Task: estimate the r2SCAN result for Zr<sub>4</sub>MnPd in P4/mcc, no. 124.
Answer: electronic density of states at the Fermi level N(E<sub>F</sub>) 0.91 per eV per atom

Q: What does r2SCAN give for Sc4MgNi5 in P4/mmm?
A: The electronic density of states at the Fermi level N(E<sub>F</sub>) is 0.57 per eV per atom.

Task: estimate the r2SCAN result for WPt<sub>6</sub>Cu in P4/mmm, no. 123.
Answer: electronic density of states at the Fermi level N(E<sub>F</sub>) 0.54 per eV per atom

Q: What does r2SCAN give for YZn<sub>2</sub>Ga in P6<sub>3</sub>/mmc, no. 194?
A: The electronic density of states at the Fermi level N(E<sub>F</sub>) is 0.15 per eV per atom.

Task: estimate the r2SCAN result for Ba<sub>6</sub>NiPd in P-31c, no. 163.
Answer: electronic density of states at the Fermi level N(E<sub>F</sub>) 0.63 per eV per atom

Q: What does r2SCAN give for Mg<sub>8</sub>RuIr<sub>2</sub> in Immm, no. 71?
A: The electronic density of states at the Fermi level N(E<sub>F</sub>) is 0.35 per eV per atom.

Task: estimate the r2SCAN result for Ti3PdN in I4/mcm.
Answer: electronic density of states at the Fermi level N(E<sub>F</sub>) 0.52 per eV per atom

Q: What does r2SCAN give for CaInGa<sub>6</sub> in Pmm2, no. 25?
A: The electronic density of states at the Fermi level N(E<sub>F</sub>) is 0.29 per eV per atom.